First-principles data

InAl2GaAsPSb2 (space group P1), 1/1 superlattice
functional: DFT (r2SCAN)
volume per atom: 26.4 Å^3/atom

RbZnP (space group P63/mmc)
functional: optB88-vdW
volume per atom: 26.7 Å^3/atom